Simulation summary

At the DFT (LDA) level, ZrTi₂Ir₂RhIn₃ in Amm2, orthorhombic (remark: doubtful: it includes the strain energy of another functional's geometry) shows an alloy formation enthalpy from the P6̄2m parent compounds Zr₃Ir₂RhIn₃ and Ti₃Ir₂RhIn₃ of 12.58 meV atom⁻¹.